With PBEsol, we obtain for Cu4SnGeS6 in P1 (1 + 1 superlattice) a formation energy of -0.4 eV per atom.
Calculations on SrPtSn2Ge in I4mm with r2SCAN yield a formation energy of -0.7 eV per atom.
With PET-OMat-S (machine-learned potential), we obtain for Ba2Mg2BiSbH2 in #99 (1/1 superlattice) a formation energy of -0.7 eV per atom.
Calculations on Ta2V in P4/mmm with r2SCAN yield a formation energy of 0.0 eV per atom.
Calculations on Mn2NiPdAl4 in #47 (1/1 superlattice) with LAK (remark: doubtful) yield a formation energy of -0.5 eV per atom.
Calculations on LiMgYAg in #25 (2/2 superlattice) with PBEsol yield a formation energy of -0.1 eV per atom.
Calculations on ScInTe2 in #187 (2/2 superlattice) with PET-OMat-S (machine-learned potential) yield a formation energy of -0.8 eV per atom.
Calculations on Ga4AsPSb2 in #12 (1/1 superlattice) with PBEsol yield a formation energy of 0.0 eV per atom.
With HSE06, we obtain for Ti4CdAu in #59 (2/2 superlattice) a formation energy of -0.2 eV per atom.
With PBEsol, we obtain for Mg2Cd2Hg2S4TeSe in #8 (1/1 superlattice) a formation energy of -0.6 eV per atom.
Calculations on Cd2HfAlPd4 in P4/mmm (1 + 1 superlattice) with r2SCAN yield a formation energy of -0.6 eV per atom.
With MACE-MPA-0 (machine-learned potential), we obtain for GaAlO3 in #161 a formation energy of -2.6 eV per atom.
With PET-OMat-S (machine-learned potential), we obtain for ZrIn3 in #139 a formation energy of -0.2 eV per atom.
Calculations on FeRuN4 in P2/m (1 + 1 superlattice) with HSE06 yield a formation energy of 0.5 eV per atom.
Calculations on Zn2SiGeP4 in #7 (2/2 superlattice) with PBEsol yield a formation energy of -0.2 eV per atom.
With r2SCAN, we obtain for Ag2ScAlO4 in P2/m (1 + 1 superlattice) a formation energy of -2.3 eV per atom.
Calculations on BaSrCu2Si4 in #38 (1/1 superlattice) with PBEsol yield a formation energy of -0.4 eV per atom.
Calculations on ZrTaV2Ge2 in #99 with r2SCAN yield a formation energy of -0.6 eV per atom.
With r2SCAN, we obtain for CdAs2 in I4122 a formation energy of -0.2 eV per atom. Measurements on CdAs2 (I4122) find a formation enthalpy of -17.5 kJ/mol, or -0.0605 eV/atom (tetragonal, 298 K).
With r2SCAN, we obtain for SrNiCuAu in #6 (1/1 superlattice) a formation energy of -0.2 eV per atom.
With PET-OMat-S (machine-learned potential), we obtain for Ti2SnP in #194 a formation energy of -0.8 eV per atom.
With PET-OMAD-S (machine-learned potential), we obtain for LiCuGeSe3 in #1 (1/1 superlattice) a formation energy of -0.5 eV per atom.
Calculations on YInN in P3m1 (2 + 2 superlattice) with PET-OMat-S (machine-learned potential) yield a formation energy of -0.6 eV per atom.
Calculations on MoCr5 in #65 with BEEF-vdW (remark: doubtful: it includes the strain energy of another functional's geometry) yield a formation energy of 0.1 eV per atom.